HSE06 hybrid DFT run on O-deficient, La-doped monoclinic ZrO₂ (P21/c), 18.8% of cation sites holding La and 4.69% of O sites empty for charge neutrality, cell and ions relaxed to zero stress, single Zr₂₆La₆O₆₁ SQS cell (remark: not checked against measurements) finished: mean optical permittivity = 4.35
HSE06 hybrid DFT run on polar Pca2₁ Hf₀.₅Zr₀.₅O₂ containing Cr on 6.25% of cation sites together with compensating O-site vacancies on 1.56% of O sites, cell and ions relaxed to zero stress, single Hf₁₅Zr₁₅Cr₂O₆₃ SQS cell (remark: not checked against measurements) finished: mean optical permittivity = 4.56